Q: What does r2SCAN+rVV10 give for single Au atom on Se-deficient freestanding monolayer GaSe, one Se atom removed from the top surface (as adsorbed, incident from above)?
A: The Bader charge on the Au atom is -0.57 e, the Hirshfeld-partitioned spin magnetization on Au is 0.25 μ_B, the net magnetic moment (spin) is 1 μ_B and the minimum Au–Ga distance is 2.46 Å.

Task: estimate the RPBE//rev-vdW-DF2 result for the reaction Rh(Me-amd)(CO)* → Rh(CO)* + Me-amd* on Si-terminated MnP-type RhSi(011) (axes b < a < c) (Me-amd: N,N'-dimethylacetamidinate).
Answer: transition-state energy relative to the adsorbed reactant 0.39 eV

Task: estimate the rev-vdW-DF2 result for a single Mo adatom on a WSe2 monolayer (not reacted with the substrate) (remark: the same calculation in r2SCAN+rVV10 missed its lab check).
Answer: binding energy relative to the free atom (positive = bound) 0.85 eV

Task: estimate the PBE0-D3(BJ) result for the gas-phase reaction Mg(iPr)2 → MgH(iPr) + propene (remark: not checked against measurements).
Answer: ΔH(298 K) of reaction 83.8 kJ mol⁻¹ and reaction entropy ΔS_r (298 K, 1 bar) 157 J/(mol K)

Task: estimate the B2GP-PLYP-D3(BJ)//ωB97X-D3(BJ) result for the gas-phase ion-pair formation e⁻ + GeMe2(SiH3) → GeMe(SiH3)⁺ + CH3⁻ + e⁻ (remark: not checked against measurements).
Answer: E_th (thermochemical, 0 K) 9.92 eV

Task: estimate the PBE0-D3(BJ)//ωB97X-D3(BJ) result for the gas-phase bond fission of CH2FCl yielding CH2Cl + F (remark: not checked against measurements).
Answer: bond dissociation energy at 0 K 4.56 eV

Q: What does transition-state theory on rev-vdW-DF2//r2SCAN+rVV10 give for the reaction O-H* + Mo(C6H6)2 → O-Mo(C6H6)(C6H6·H)* on amorphous HfO2 with 6.7 OH/nm² (10 Pa gas pressure, 1.19 nm² cell) (remark: this method missed its lab check on sticking probabilities; a lower path may exist; one patch of a glass that a learned potential made; with estimated vibrations)?
A: The common logarithm of the forward reaction rate coefficient (per second, from the adsorbed state) at 250 °C is -2.0.

Q: What does r2SCAN with HSE06 band edges give for O-site Si in ferroelectric LiTaO3 (at the chemical-potential limit giving the lowest formation energy, Δμ(Si) = -0.76 eV, Δμ(O) = -4.2 eV (elemental references)) (remark: not checked against measurements)?
A: The formation energy E_f of the defect with charge -2 for a Fermi level at the top of the valence band is 15.52 eV.

Task: estimate the harmonic transition-state theory on rev-vdW-DF2 result for the bond-breaking step that turns adsorbed SiH3F into adsorbed SiH2F plus hydrogen adatom on Co/Si-terminated CoSi(100) (remark: this method missed its lab check on barriers; it probably has a faster way to split).
Answer: log10 k_f(200 °C) in s⁻¹ 11.7, log10 k_f(300 °C) in s⁻¹ 11.9, log10 k_f(400 °C) in s⁻¹ 12.0, log10 of the reverse rate constant in s⁻¹ at 300 °C, per site at unit coverages 9.1 and base-10 logarithm of the reactive sticking coefficient at 300 °C 0.0

Q: What does r2SCAN+rVV10 give for the polar o-phase of ZrO2 (Pca2₁) (biaxially strained (0%) (101) film, monodomain state, direction 1 the long axis and direction 3 the polar axis, with P measured from fluorite) (remark: not checked against measurements)?
A: The C44 is 88 GPa, the C55 is 91 GPa and the C66 is 127 GPa.

Task: estimate the DFT-r2SCAN result for an In atom (bonded to 6 O; to 5 O without the defect; 2.48 Å from the defect) at interstitial H (charge +1; as a hydroxyl; nearest metals Zn at 2.3 Å, In at 2.5 Å, Zn at 2.7 Å, Zn at 2.7 Å and Zn at 2.8 Å) in amorphous In-Zn-O with In:Zn = 1:3 (remark: not checked against measurements; a learned potential made the glass; includes a lasting rearrangement of the glass; without the cell's charged background, about 0.2 eV higher per unit of positive charge; with the core hole its sign may differ).
Answer: initial-state In 1s core-level binding energy shift relative to the In average in the defect-free film -0.12 eV and ΔE_B(In 1s, initial state) with respect to the same site in the defect-free cell 0.19 eV

Task: estimate the r2SCAN+rVV10 result for the reaction Si-N + H2S → Si-SH + H-N of one molecule with one Si-N bond in a-SiCN:H (39 at.% H, Si36N22C28H54) (at one 1.71 Å bond picked for a low transition state, with the attacked Si bonded to 4 N, and the leaving N to 1 H and 2 Si at angles of 112° and 127° to the bond, with the molecule beside it, before it reacts) (remark: the glass is a bond-switching model).
Answer: atoms-in-molecules (AIM) charge on the Si undergoing attack 3.08 e, AIM charge on the departing nitrogen atom -1.99 e, partial charge (Bader) on the molecule's S 0.06 e and q_Bader(transferred H) 0.00 e

Q: What does HSE06 on r2SCAN+rVV10 geometries give for monoclinic (P21/c) Hf0.5Zr0.5O2 with In on 12.5% of the cation sites and Nb on 12.5% of the cation sites (stress-free, one quasi-random Hf12Zr12In4Nb4O64 cell) (remark: not checked against measurements)?
A: The energy above the polar orthorhombic phase (Pca2_1) is -51.9 meV per formula unit.

Task: estimate the RPBE on rescaled r2SCAN geometries result for a freestanding 0.59-nm-thick (101)-oriented thin film of MoSi2 (molybdenum silicide) (I4/mmm) (6-atomic-layer slab, Si-terminated on both sides, unrelaxed spacing of 0.99 Å to the subsurface Mo layer, ordered F adlayer of 7.4 atoms/nm² on the top surface) (remark: not checked against measurements).
Answer: surface binding energy per adsorbed F atom with respect to ½ F2 (negative if favourable, not ZPE-corrected) -3.75 eV

Task: estimate the r2SCAN+rVV10 result for the etch step *AlH2 + *H → AlH3(g) (the Al is an adatom, and takes H from the terrace) on Al(111) with 8.2 H per nm² on its terrace (1.10 nm² cell).
Answer: zero-point energy correction to the reaction energy, products separated -0.07 eV

Q: What does r2SCAN+rVV10 give for the reaction Ru(EtCp)2 → C14H17Ru* + H* (by C-H scission; Ru(EtCp)2 = bis(ethylcyclopentadienyl)ruthenium) at a full inhibitor layer of butanethiol (bound by BuSH → C4H9S* + ½ H2; 5.9 per nm²), less one molecule per cell, on clean (110) facet of Mo (supercell area of 1.54 nm²) (remark: not checked against measurements; the inhibitors move aside, over an unknown barrier)?
A: The reaction energy with the products still adsorbed, referenced to the separated reactants is 0.29 eV.

Q: What does transition-state theory on ωB97M(2)//PBE0-D3(BJ) give for the gas-phase reaction Sn(NEtMe)4 + HF → SnF(NEtMe)3 + HNEtMe (remark: not checked against measurements; the reactants first form a complex; the barrier from the reactants' complex may be much higher)?
A: The common logarithm of the pseudo-unimolecular rate constant in s⁻¹ at 300 °C with the co-reactant at 100 Pa is 6.2 and the common logarithm of the pseudo-unimolecular rate constant in s⁻¹ at 400 °C with the co-reactant at 100 Pa is 5.6.

Q: What does HSE06 ΔSCF on r2SCAN geometries give for a Zn atom (with a share of the trapped electrons; neighbours O at 1.92 and 1.93 Å; nearest metal Zn at 2.44 Å; 4.16 Å from the defect) at interstitial H (charge -1; as a hydroxyl; nearest metals Ga at 2.4 Å, Zn at 2.4 Å, Zn at 2.7 Å, Zn at 3.1 Å and Zn at 3.2 Å) in amorphous Ga-Zn-O with Ga:Zn = 1:1 (remark: not checked against measurements; a learned potential made the glass; metals trap two of the electrons, and in HSE06 such forms are almost never as stable as charge +1; includes a lasting rearrangement of the glass; without the cell's charged background, about 0.2 eV higher per unit of positive charge)?
A: The Zn 2p core-level binding energy shift relative to the Zn average in the defect-free film is 0.43 eV.

Q: What does CCSD(T)//PBE0-D3(BJ) give for the gas-phase reaction AlMe2Cl(thf) → AlMe2Cl + THF (thf: tetrahydrofuran)?
A: The bond strength as the dissociation enthalpy at T = 298 K is 117.7 kJ mol⁻¹.

Q: What does r2SCAN+rVV10 give for Cr on free-standing 1L h-BN with a V_B under +6% biaxial strain (tensile) (at the relaxed adatom position) (remark: this method missed its lab check)?
A: The normal distance to the central plane of the 2D layer is 0.63 Å.

Task: estimate the DFT (LDA) result for polar orthorhombic (Pca21) Hf0.5Zr0.5O2 with Ti on 3.12% of the cation sites (stress-free, one quasi-random Zr16Hf15TiO64 cell) (remark: not checked against measurements).
Answer: average high-frequency dielectric constant ε_∞ 5.41

Task: estimate the r2SCAN on r2SCAN+rVV10 geometries result for a Hf atom (in C13H17HfO; bonded to O and 6 C, and to 3 O of the surface) of the adsorbed product of the step O-H* + Hf(MeCp)2Me(OMe) → O-Hf(MeCp)2(OMe)* + CH4 on hydroxylated α-Al2O3(0001), with 15.3 bridging OH per nm² (coverage 0.73 per nm²) (remark: the product may have lower forms).
Answer: Bader atomic charge q(Hf) in the electronic ground state 2.44 e, q_Bader(Hf) with the core hole (hole charge included) 2.40 e and number of electrons gained by the adsorbate on core-hole formation from Bader analysis, which overestimates the charge transfer 0.29

Task: estimate the DFT-r2SCAN result for Ca substituting for Rh at the unstable stacking fault for 1/6[11-2] slip on (111) in Rh (Fm-3m) (remark: not checked against measurements).
Answer: segregation energy at the site closest to the fault plane (negative = bound) -0.292 eV and Δγ per 1% of sites (dilute random solution estimate) -18.0 mJ/m²

Q: What does DFT-PBEsol give for substitutional P on the Sc sublattice at the Σ3 (112)/[1-10] STGB in L1_2 Al3Sc (1 solute atom per 1.64 nm²) (remark: not checked against measurements; the solute relaxes over 1 Å off that site)?
A: The min E_seg vs. substitutional solute in bulk Al3Sc (E_seg < 0: segregation favored) is -1.98 eV.

Task: estimate the rev-vdW-DF2 result for an C atom at an interstitial site inside a suspended 2H-MoTe2 monolayer (remark: such values missed their lab check).
Answer: (0/-1) level relative to the valence band maximum 1.56 eV, (0/-1) level's depth below the conduction band minimum -0.45 eV, ε(0/-1) vs. vacuum -3.52 eV, (-1/-2) level relative to the valence band maximum 1.62 eV, (-1/-2) level's depth below the conduction band minimum -0.51 eV and ε(-1/-2) vs. vacuum -3.46 eV

Q: What does r2SCAN+rVV10 give for a (0001) slab of AlN in the wurtzite structure between the RuO2 faces of shorted SrRuO3(001) electrodes (8 cation planes thick, cubic perovskite SrRuO3 strained to fit the film, single domain, at the interface that the polarization points away from) (remark: not checked against measurements; an electrode reconstructed; an interface reacted)?
A: The d_int (last cation plane of the film to first plane of the electrode) is 2.23 Å, the interface-plane rumpling on the electrode side is 2.90 Å, the net Bader charge on the half of the electrode adjacent to the interface is -4.13 e/nm², the average Bader charge of the film's outermost N atoms is -1.55 e and the maximum height of the film's N atoms above its outermost cation plane is 2.65 Å.

Q: What does r2SCAN + harmonic transition-state theory give for migration of the H interstitial in W2C (tungsten carbide) (P-31m) (without tunneling correction, no direction given) (remark: not checked against measurements; most of the impurity would be trapped at vacancies, so a measured diffusivity would be lower; reaching this path from the most stable site may cost more)?
A: The ratio of the diffusion coefficient of deuterium to that of hydrogen at 100 °C is 1.56, the ratio of the diffusion coefficient of deuterium to that of hydrogen at 400 °C is 0.97 and the ratio of the diffusion coefficient of deuterium to that of hydrogen at 800 °C is 0.81.

Q: What does r2SCAN+rVV10 give for Mo-site C in 2H-MoSe2 (remark: this charge state isn't settled)?
A: The Q_Bader(C), q = 0 is -0.76 e.

Task: estimate the RPBE ΔSCF on r2SCAN+rVV10 geometries result for a C atom (bonded to H and 2 C, and to Ru of the surface) of intact adsorbed Pt(MeCp)Me3 on (0001) face of ruthenium with 25% of its hcp hollows filled by oxygen in a 2×2 superstructure (0.99 nm⁻² coverage) (remark: not checked against measurements; partly dissociated, with a bond stretched by over 18%).
Answer: core-level C 1s binding-energy shift (relative to C bonded to H, 2 C and Pt in gaseous Pt(MeCp)Me3, 1.41, 1.43 and 2.33 Å from its heavy neighbours, after adding the adsorbate-free surface's work function) -1.71 eV

Task: estimate the LAK result for TiCuGe (titanium copper germanide) (Pnma) (r2SCAN-optimized geometry with lattice parameters b < a < c).
Answer: average Fermi velocity 2.66 ×10⁵ m/s

Q: What does CCSD(T)//ωB97X-D3(BJ) give for the gas-phase dissociation BCl2(OMe) → BCl(OMe) + Cl (remark: not checked against measurements)?
A: The bond dissociation energy at 0 K is 5.13 eV.

Task: estimate the ωB97M-V//ωB97X-D3(BJ) result for the gas-phase dissociation GeF4(NMe3)⁺ (in loosely held pieces) → GeF4 + NMe3⁺ (remark: not checked against measurements).
Answer: dissociation energy at 0 K 0.18 eV